Within r2SCAN meta-GGA, Mg5ZnGa4 (P4/mmm) is found to have a wavelength (dip in reflectance) of 510 nm and a reflectance (dip in reflectance) of 57 %. Within r2SCAN meta-GGA, quaternary Heusler CoFeMnGe is found to have a wavelength (dip in reflectance) of 430 nm and a reflectance (dip in reflectance) of 46 %. Within r2SCAN meta-GGA, InAgPd3Sr (P-6m2) is found to have a wavelength (dip in reflectance) of 730 nm and a reflectance (dip in reflectance) of 55 %. Within r2SCAN meta-GGA, Pb4AuCa5 (P4/mmm) is found to have a wavelength (dip in reflectance) of 450 nm and a reflectance (dip in reflectance) of 36 %. Within r2SCAN meta-GGA, Cu4PdCa2As3 (P-4m2) is found to have a wavelength (dip in reflectance) of 440 nm and a reflectance (dip in reflectance) of 36 %. Sr2Ag3In2 (Cmcm) was studied in r2SCAN meta-GGA, where its wavelength (dip in reflectance) equals 670 nm and its reflectance (dip in reflectance) equals 54 %. La2C2Se (C2/c) was studied in r2SCAN meta-GGA, where its wavelength (dip in reflectance) equals 480 nm and its reflectance (dip in reflectance) equals 13 %. Within r2SCAN meta-GGA, Al3InAu4La2 (P-4m2) is found to have a wavelength (dip in reflectance) of 400 nm and a reflectance (dip in reflectance) of 35 %. Within r2SCAN meta-GGA, Al2LaC2 (P-3m1) is found to have a wavelength (dip in reflectance) of 620 nm and a reflectance (dip in reflectance) of 27 %. Within r2SCAN meta-GGA, Ta5Nb7 (Cmmm) is found to have a wavelength (dip in reflectance) of 580 nm and a reflectance (dip in reflectance) of 46 %. GaRhMg2 (P6_3/mmc) was studied in r2SCAN meta-GGA, where its wavelength (dip in reflectance) equals 630 nm and its reflectance (dip in reflectance) equals 52 %. Within r2SCAN meta-GGA, Mg2NiSi2 (C2/m) is found to have a wavelength (dip in reflectance) of 580 nm and a reflectance (dip in reflectance) of 43 %. Within r2SCAN meta-GGA, AlAgPdMg (F-43m) is found to have a wavelength (dip in reflectance) of 510 nm and a reflectance (dip in reflectance) of 21 %. Within r²SCAN+rVV10, BiInMg (Pnma) is found to have a wavelength (dip in reflectance) of 480 nm and a reflectance (dip in reflectance) of 56 %. Within r²SCAN+rVV10, Ca6CuSb2 (P-62m) is found to have a wavelength (dip in reflectance) of 520 nm and a reflectance (dip in reflectance) of 17 %. ZrCaSb2 (R-3m) was studied in r²SCAN+rVV10, where its wavelength (dip in reflectance) equals 590 nm and its reflectance (dip in reflectance) equals 30 %. Ag5ScCa4 (P4/mmm) was studied in r2SCAN meta-GGA, where its wavelength (dip in reflectance) equals 740 nm and its reflectance (dip in reflectance) equals 60 %. Within r2SCAN meta-GGA, Al2Ag3Yb (Cmmm) is found to have a wavelength (dip in reflectance) of 480 nm and a reflectance (dip in reflectance) of 49 %. Within r²SCAN+rVV10, CdAg2GeTe2Se2 (Fmm2) is found to have a wavelength (dip in reflectance) of 530 nm and a reflectance (dip in reflectance) of 25 %. Within r²SCAN+rVV10, CaGeBi (Cmcm) is found to have a wavelength (dip in reflectance) of 400 nm and a reflectance (dip in reflectance) of 46 %. Within r2SCAN meta-GGA, AlSc3Si2 (Immm) is found to have a wavelength (dip in reflectance) of 510 nm and a reflectance (dip in reflectance) of 41 %. Ag4ZnAl (Cmmm) was studied in r2SCAN meta-GGA, where its wavelength (dip in reflectance) equals 510 nm and its reflectance (dip in reflectance) equals 52 %. Within r2SCAN meta-GGA, Ca2Zn17 (R-3m) is found to have a wavelength (dip in reflectance) of 660 nm and a reflectance (dip in reflectance) of 65 %. Pt2PdSc3 (P-3m1) was studied in r2SCAN meta-GGA, where its wavelength (dip in reflectance) equals 440 nm and its reflectance (dip in reflectance) equals 17 %. BaNi2In (P63/mmc) was studied in r2SCAN meta-GGA, where its wavelength (dip in reflectance) equals 650 nm and its reflectance (dip in reflectance) equals 47 %. Within r2SCAN meta-GGA, HgAgSr2 (Amm2) is found to have a wavelength (dip in reflectance) of 480 nm and a reflectance (dip in reflectance) of 48 %. Within r2SCAN meta-GGA, RhMg4 (Pbam) is found to have a wavelength (dip in reflectance) of 480 nm and a reflectance (dip in reflectance) of 57 %. Within r²SCAN+rVV10, InCaAs (P4/nmm) is found to have a wavelength (dip in reflectance) of 400 nm and a reflectance (dip in reflectance) of 31 %. Within r²SCAN+rVV10, Ba4AgAuI2 (P2/m) is found to have a wavelength (dip in reflectance) of 480 nm and a reflectance (dip in reflectance) of 13 %. AlAu2Ca (R-3m) was studied in r2SCAN meta-GGA, where its wavelength (dip in reflectance) equals 420 nm and its reflectance (dip in reflectance) equals 34 %. Within r2SCAN meta-GGA, Al5CoV (P4/mmm) is found to have a wavelength (dip in reflectance) of 460 nm and a reflectance (dip in reflectance) of 44 %. Y5SrSe6 (C2/m) was studied in r²SCAN+rVV10, where its wavelength (dip in reflectance) equals 420 nm and its reflectance (dip in reflectance) equals 6 %.